Calculated properties

At the optB88-vdW//r2SCAN+rVV10 level, HfCl4 adsorbed on a full inhibitor layer of aniline (bound by aniline → aniline*; 3.3 per nm²) on amorphous HfO2 with 6.7 F per nm² (1.19 nm² cell) (remark: not checked against measurements; one patch of a glass that a learned potential made; the slab has a lower form) shows a molecular adsorption energy (negative if bound) of -0.69 eV. At the transition-state theory on r2SCAN+rVV10 level, the reaction SiH2(NEt2)2 → C8H21N2Si* + H* (by C-H scission; SiH2(NEt2)2 = bis(diethylamino)silane) at a full inhibitor layer of butanethiol (bound by BuSH → C4H9S* + ½ H2; 5.7 per nm²), less one molecule per cell, on bare Ru(0001) (1.57 nm² cell, gas at 10 Pa) (remark: not checked against measurements; an unconfirmed saddle; with estimated vibrations) shows a log10 of the prefactor of the reaction from the adsorbed state in s⁻¹ (250 °C) of 11.4 and a log10 of the rate constant of the reaction from the adsorbed state in s⁻¹ (250 °C) of 1.5. At the transition-state theory on optB88-vdW//r2SCAN+rVV10 level, the reaction C9H13O3Si* + H2O → SiPh(OMe)3 + OH* at a full inhibitor layer of trimethoxy(phenyl)silane (bound by SiPh(OMe)3 → SiC9H13O3* + ½ H2; 1.3 per nm²) on clean W(110) (1.48 nm² supercell, gas pressure 10 Pa) (remark: r2SCAN+rVV10 missed its lab check on layers' densities and losses; a higher saddle may lie on the way; crowded by its periodic images; includes a rearrangement of the surface; some of the layer's molecules broke further as it was packed) shows a Arrhenius activation energy of the reaction from the adsorbed state (250 °C) of 0.79 eV and a log10 of the rate constant of the reaction from the adsorbed state in s⁻¹ (250 °C) of 5.0. According to transition-state theory on ωB97M-V//r2SCAN+rVV10, the reaction Ru(PhEt)(Et-chd) → Ru(PhEt)* + Et-chd (with further changes of bonds; Ru(PhEt)(Et-chd) = (1-ethyl-1,4-cyclohexadiene)(ethylbenzene)ruthenium) on α-cristobalite SiO2(101) with 4.9 single silanols per nm² (1.63 nm² cell, gas at 10 Pa) (remark: r2SCAN+rVV10 missed its lab check on sticking probabilities; a lower path may exist; other bonds change too; the saddle covers only part of the step; the saddle may be that of another motion; with estimated vibrations) has a Arrhenius activation energy of the reaction from the adsorbed state (250 °C) of 1.81 eV, a log10 of the rate constant of the reaction from the adsorbed state in s⁻¹ (250 °C) of -4.7, a log10 of the reverse rate constant in s⁻¹ (250 °C) of 7.5 and a log10 of the reaction probability per collision (250 °C) of -14.2. According to rev-vdW-DF2//r2SCAN+rVV10, the reaction Mo(CO)6 → Mo(CO)5* + CO* at a full inhibitor layer of butyltrihydroxysilane (bound by Si(nBu)(OH)3 → SiC4H11O3* + ½ H2; 5.6 per nm²) on clean TiN(100) surface (1.78 nm² of surface per supercell) (remark: not checked against measurements; a structure isn't fully relaxed; a surface atom is drawn up, over an unknown barrier; from a constrained structure, not a true saddle; its electronic state is in doubt) has a transition-state energy (relative to the separated reactants) of 9.85 eV, an activation barrier (from the adsorbed state) of 10.11 eV and a shift of the transition-state energy by the inhibitor (inhibited less uninhibited surface, each at its best site) of 10.42 eV. According to r2SCAN+rVV10, tetrakis(dimethylamido)hafnium adsorbed on a full inhibitor layer of isopropanol (bound by iPrOH → C3H7O* + ½ H2; 3.4 per nm²), less one molecule per cell, on clean Cu(111) (1.48 nm² of surface per supercell) (remark: not checked against measurements) has a molecular adsorption energy (negative if bound) of -0.99 eV.